{"compound": "diamond-cubic Ge", "space_group": "Fd-3m", "system": "interstitial vanadium (V, which isn't a vacancy), at the measured lattice, charge +1, spin 2, about Td symmetry, nucleus: Ge with 4 Ge at 2.44 to 2.45 Å, 6.19 Å from the atom with the most spin, mean of 12 alike", "method": "HSE06 hybrid DFT", "remark": "a mean over unlike nuclei or directions; the isotropic part lacks core polarization", "⁷³Ge Fermi contact hyperfine interaction [MHz]": -0.88, "⁷³Ge anisotropic hf coupling A_aniso (A∥ = A_iso + 2A_aniso) [MHz]": -0.03}